Simulation summary

- α-cristobalite SiO₂(101) surface with 4.9 single silanol groups per nm², band of the O-H stretch of weakly hydrogen-bonded OH bonded to Si (the lower in wavenumber of 2 such; one mode per cell) at the reacting site before the step O-H* + SiH3(NiPr2) → O-SiH3* + HNiPr2, 1.6 nm² surface cell: r2SCAN+rVV10 (remark: such values missed their lab check in r2SCAN+rVV10; rough for a hydrogen-bonded group) anharmonic wavenumber (Morse estimate) 3500 cm-1